Formula, Symmetry, Case, Theory, Share of the heat-carrying phonons' scattering that is by four-phonon collisions at 300 K by the Boltzmann equation in r2SCAN [%], Free path beyond which half of the heat is carried at 300 K by the Boltzmann equation in r2SCAN [nm]
KScVO4F, Pna21, temperature: 300, DFT-r2SCAN, 18.1, 5.5